Simulation summary

isolated slab with 12 metal-atom layers built from bulk P42/nmc ZrO2 in the (112) orientation, 3.6 x 3.6 x 5.2 Å reference cell for hkl, uncovered surfaces; r2SCAN+rVV10 (remark: not checked against measurements); average cation Bader charge in cation layer 1 from the surface (averaged over both surfaces) 2.60 e; average cation Bader charge in cation layer 2 from the surface (averaged over both surfaces) 2.66 e; average cation Bader charge in cation layer 3 from the surface (averaged over both surfaces) 2.69 e; average cation Bader charge in cation layer 4 from the surface (averaged over both surfaces) 2.68 e; average cation Bader charge in cation layer 5 from the surface (averaged over both surfaces) 2.69 e; average cation Bader charge in cation layer 6 from the surface (averaged over both surfaces) 2.69 e
free-standing (010) slab of monoclinic (P21/c) Hf0.5Zr0.5O2 with 6 cation layers, Hf and Zr ordered in alternating planes, 2 × (O → 2 F) per face per 27 Å² surface cell; r2SCAN+rVV10 (remark: not checked against measurements); average cation Bader charge in cation layer 1 from the surface (averaged over both surfaces) 2.75 e; average cation Bader charge in cation layer 2 from the surface (averaged over both surfaces) 2.66 e; average cation Bader charge in cation layer 3 from the surface (averaged over both surfaces) 2.66 e
a free-standing (010) film of 3 cation layers cut from polar orthorhombic (Pca21) HfO2, polar axis c, bare; r2SCAN+rVV10 (remark: not checked against measurements; it may have no barrier to the lower form; only metastable); layer-averaged cation Bader charge (cation layer 1, numbered from the side with the higher vacuum level) 2.57 e; layer-averaged cation Bader charge (cation layer 2, numbered from the side with the higher vacuum level) 2.65 e; layer-averaged cation Bader charge (cation layer 3, numbered from the side with the higher vacuum level) 2.57 e